Computed values

- MgAg₂SiS₄ in I-42m, P = 2 GPa: DFT-HSE06 atomic volume 21 Å³/atom
- In₄AlP₃Sb₂ in Imm2, using the In₄AlAs₃Sb₂ cell parameters: HISS computed band gap 0.8 eV
- Zr₂Ti₂GeSi in P4mm: OFR2 ΔEf -0.8 eV atom⁻¹
- Y₆Sb₃Te₂Se in C2/m: OFR2 computed band gap 0.0 eV
- As4S5 in P21/m, at 2 GPa: rVV10 (remark: without LO-TO splitting) ω_max(Γ) 356 cm⁻¹
- TaAg₂In in P2/m: DFT-PBEsol bulk modulus B0 129 GPa
- Mo₃Ir in P2/m: DFT-HSE06 density of electronic states g(E) within roughly 0.2 eV on either side of the Fermi level 0.723 states/eV per atom, mean Fermi velocity ⟨vF⟩ 5.126 10⁵ m/s
- PdNi₄ in I4/m: DFT-HSE06 (remark: doubtful: it relaxed to a cell whose proportions differ from the given one's by over 8%) magnetic moment per atom 0.7 μB per atom